{"formula": "TiRhAs", "sg": "#216", "xc": "hybrid DFT (HSE06)", "formation enthalpy [eV atom⁻¹]": -1.16}
{"formula": "Hg5SSe4", "sg": "R3m", "xc": "DFT (r2SCAN)", "formation enthalpy [eV atom⁻¹]": -0.24}
{"formula": "Mo2TiTe6", "sg": "#148", "xc": "vdW-DF-cx", "remark": "doubtful: it includes the strain energy of another functional's geometry", "formation enthalpy [eV atom⁻¹]": -0.29}
{"formula": "SrZnW2O8", "sg": "#82", "xc": "hybrid DFT (HSE06)", "remark": "doubtful: it includes the strain energy of another functional's geometry", "formation enthalpy [eV atom⁻¹]": -2.19}